Calculated properties

Compound; Symmetry; Case; Method; Remark; Result
monoclinic InScSe3; P2_1/m; -; DFT-LDA; -; V/N 23.7 Å3/atom
tetragonal Ru5FeSi4; P4/mmm; -; r2SCAN+rVV10; not the ground state; total magnetic moment per atom 0.43 μ_B/atom
KLi2LaI6; R3; -; sX-LDA; -; theoretical bandgap 3.92 eV
orthorhombic CdCa3O4; Pmmm; -; G0W0+BSE; -; "optical reflectance for 589 nm light 12.19 %; real refractive index (589 nm) 2.073"
orthorhombic AuAg3Ti3; Cmcm; Cmcm site ordering, fraction of unlike pairs = 56%; DFT (PBEsol); -; "lattice constant a 4.683 angstrom; b-axis length 20.96 angstrom; unit-cell parameter c 4.683 angstrom; ρ 9.598 g/cm^3; average nearest-neighbor distance ⟨dNN⟩ 2.750 angstrom"
orthorhombic MoBiN3; Ama2; under uniaxial strain of -2% in the [100] direction; SevenNet-l3i5 (machine-learned potential); -; V/N 16.2 Å3/atom
trigonal Cd2Pd4Mg3; P-3m1; -; MACE-MPA-0 (machine-learned potential); -; "Voigt–Reuss–Hill shear modulus 21.78 GPa; Hill Young's modulus EH 59.93 GPa; elastic tensor component C11 147.2 GPa; elastic tensor component C12 60.96 GPa; elastic tensor component C13 44.92 GPa; elastic tensor component C33 131.7 GPa"
V3WFe2; P4/mmm; -; DFT (PBEsol); -; V/N 12.6 Å3/atom